Computed values

second intermediate in the cleavage of the Si–Ge bond of the SiGe cluster model Si(OH)₃-Ge(GeH₃)₃ by HF₂⁻ in aqueous solution, 3 further explicit waters, etchant at 1 mol/L, associative path; at this point: with the bond broken and a new group on the center; B3LYP-D4/C-PCM; Si–Ge distance to the leaving group: 4.210 angstrom; Si–F distance to the incoming group: 1.611 angstrom; angle subtended at the central atom by the added group and the leaving group: 101 deg
second transition state in the aqueous oxidation of the Si-Ge bond of SiH(GeH3)(OH)-GeH3 (a cluster model of SiGe) by H2O2 with HF, 3 further explicit waters, etchant at 1 mol/L, its parts already together, multistep oxidation; at this point: Ge-O forms, Si-Ge breaks, O-O breaks and 3 H transfers; B3LYP-D4/C-PCM; Si–Ge distance to the leaving group: 2.531 angstrom; unsigned wavenumber of the imaginary mode: 457 cm-1